r2SCAN+rVV10 predicts that the reaction F* + H2 → H* + HF on F/TiN(111) (1 ML, adsorbed at the next-layer N sites) (lateral cell area: 0.93 nm²) has a product-state length of the newly formed H–Ti bond of 1.98 Å.